vdW-DF gives a neutral C vacancy (2-fold site) in rhombohedral B4C (R-3m) (60-atom cell) a theoretical maximum bandgap in the neighbourhood of the Fermi energy of 0.429 eV and a theoretical energy gap between occupied and unoccupied states of 0.429 eV. Experimentally, undoped B4C (R-3m) has a band gap of 2.09 eV (boron carbide, exact stoichiometry not stated; later revised value).

MACE-MPA-0 (machine-learned potential) predicts that CoTaNbO6 (Cm, monoclinic) (remark: doubtful: the cell and its end members may not have kept one structure) has an energy of mixing ΔE_mix (reference states: CoTa2O6 and CoNb2O6, both in space group C2/m) of -1.855 meV/atom.

r2SCANh+D4 predicts that a 2D slab of dithallium oxide (Tl2O) has a theoretical maximum bandgap in the neighbourhood of the Fermi energy of 1.757 eV and a theoretical energy gap between occupied and unoccupied states of 1.757 eV.

DFT-PBE gives Mg substituting for Li in lithium iron arsenide (LiFeAs) (P4/nmm, tetragonal) (1 in every 8 substituted) (remark: doubtful) an a-axis lattice constant of 3.792 Å, a c-axis lattice parameter of 6.149 Å, a mean dopant-site bond length (CN = 9) of 2.788 Å and a lattice volume change on a per-atom basis of 1.132 %.

DFT-PBEsol predicts that the C14 HfCr2(10-10) surface (t_film = 8.6 Å) has an E_vac − EF of 3.75 eV.

r2SCAN+rVV10 predicts that WReS3Te (P21/m, monoclinic) has an a-axis lattice constant of 5.678 Å, a b of 3.200 Å, a c-axis lattice parameter of 13.19 Å, a crystallographic density Dx of 8.232 g cm⁻³, an average nearest-neighbour interatomic distance of 2.435 Å and a β angle of the conventional unit cell of 91.34 deg.

revPBE+D3(BJ) gives the (111) surface of Au (Fm-3m) (21.2 Å film) (remark: doubtful: it includes the strain energy of another functional's geometry) a γ_surf of 1.80 J/m^2. Experimentally, Au (Fm-3m) has a mean surface energy of 1.4 J/m² (solid-vapor).

DFT-PBE gives Zr substituting for Nb in Li2TaNbO6 (R3, rhombohedral) (1 in every 4 substituted) a substitutional energy of 0.87 eV.

DFT-PBEsol predicts that a 2D slab of aluminium nitride (AlN) has a valence band maximum below the vacuum level of 5.42 eV.

SevenNet-0 (machine-learned potential) gives the MoGeO4(0 1 0) surface (Cmmm, orthorhombic) (t_film = 13.4 Å) (remark: not the ground state) a γ_surf of 0.66 J/m^2.

PBE+D3(BJ) predicts that Hg substituting for Li in LiBGeO4 (I-4, tetragonal) ((001)-oriented, in-plane biaxial strain of -1.2%, 1 of 8 sites doped) (remark: doubtful: it includes the strain energy of another functional's geometry) has a substitutional energy of 6.68 eV.

DFT-r2SCAN gives N substituting for O in magnesium chromite (MgCr2O4) (I41/amd, tetragonal) (1 in every 16 substituted) a substitutional energy of 4.22 eV.

BLYP predicts that the TiFeSb(1 1 0) surface (F-43m, cubic) (t_film = 4.2 Å) (remark: doubtful: it includes the strain energy of another functional's geometry) has a γ_surf of 1.02 J/m^2.

DFT-PBEsol predicts that Cu2NCl (C2, monoclinic) has a heat of formation of 0.17 eV atom⁻¹.

HSE06+D3(BJ) predicts that Al substituting for Ge in ordered Sn0.5Ge0.5O2 (Pmn21, orthorhombic) (1 in every 4 substituted) (remark: doubtful) has a net magnetic moment of the simulation cell (spin only) of 0.500 μB and a maximum site-projected spin moment of 0.195 μB.

WC+SOC predicts that L12 AgPd3 has an electronic DOS in a window of about ±0.4 eV centered on the Fermi energy of 0.962 states/eV per atom.